Crystal; System; Functional; Remark; Result
low-density a-InGaZnO4 model with ρ = 4.75 g·cm⁻³; "O atom (neighbours Ga at 1.79 Å (which has 4 O), In at 2.09 Å (5 O), In at 2.21 Å (4 O); 2.82 Å from the defect) at an O vacancy (charge 0; the missing O was bonded to 1 In, 1 Ga and 1 Zn; nearest metals In at 1.5 Å, Zn at 1.7 Å, Ga at 2.7 Å, Zn at 2.9 Å and Zn at 3.5 Å)"; r²SCAN with a full core hole; "such values missed their lab check; a learned potential made the glass; includes a lasting rearrangement of the glass"; "shift of the onset of the O K-edge absorption (relative to the same atom without the defect) -0.51 eV; shift of the centroid of the O K-edge absorption (relative to the same atom without the defect) -0.02 eV"
gaseous BMe(NEtMe); name: (ethylmethylamido)(methyl)boron; ωB97M-V//ωB97X-D3(BJ); not checked against measurements; "vertical ionization energy 6.76 eV; adiabatic ionization energy 5.39 eV"